formula  case  functional  remark  stable net charge for EF anywhere between Ev and Ec of bixbyite In2O3 [e]
an O vacancy near the interface of amorphous Al2O3 on bixbyite In2O3(001)  4.1 Å into the amorphous Al2O3 from interface 2, at a site bonded to 3 Al  r²SCAN  one site in one model; shallow levels aren't counted; a nearby site is lower; a lower state of another sort isn't counted; a lower structure may be missing  2